TaNiGa (F4̄3m, #216), neutral Ta antisite on the Ga site, 24-atom supercell, elemental reference states by BEEF-vdW (remark: doubtful: it includes the strain energy of another functional's geometry) => E_f 3.8 eV
Mg₃AgCu₂ (P4/mmm, #123) by r2SCAN => lattice constant a 3.138 Å, c lattice constant 9.834 Å